Formula	Symmetry	System	Functional	Remark	Highest zone-center phonon frequency [cm-1]
Ge3Si3C	Cm	-	PET-MAD-S 1.6 (machine-learned potential)	without LO-TO splitting	682
potassium selenide	Fm-3m	keeping the K2S lattice	DFT-LDA	without LO-TO splitting	163
TlInSeTe	Ima2	-	DFT (PBE)	without LO-TO splitting	203
LiGaSe2	P-6m2	-	PBE+D3(BJ)	without LO-TO splitting	359
ScCu2InO4	P-3m1	-	SevenNet-l3i5 (machine-learned potential)	without LO-TO splitting	715
HfZrSiO6	P3m1	-	MACE-MPA-0 (machine-learned potential)	without LO-TO splitting	794
LaScTa2O8	P2	-	DFT (PBE)	without LO-TO splitting	785
L10 NiFe	-	+1% isotropic strain within the (001) plane	EAM (force field)	without LO-TO splitting	518
In3AlNAs3	P3m1	-	CHGNet 0.3.0 (machine-learned potential)	without LO-TO splitting	484
barium germanate	R32	-	MACE-MPA-0+D3(BJ) (machine-learned potential)	without LO-TO splitting	736
platinum monogermanide	F-43m	-	DFT (PBEsol)	without LO-TO splitting	233
AgNO2	Imm2	+2.4% uniaxial strain along [100]	DFT-LDA	without LO-TO splitting	1303
Cu2NiS3	P-6m2	-	SevenNet-0 (machine-learned potential)	without LO-TO splitting	382
vanadium nitride	P63/mmc	-3% (0001) biaxial strain, out-of-plane dimension fixed	DFT (PBEsol)	without LO-TO splitting	693
HfSi6C7	R3m	-	SevenNet-0+D3(BJ) (machine-learned potential)	without LO-TO splitting	871
CuNiP	P-62m	-	SevenNet-l3i5 (machine-learned potential)	doubtful: it relaxed to a cell whose proportions differ from the given one's by over 8%; without LO-TO splitting	344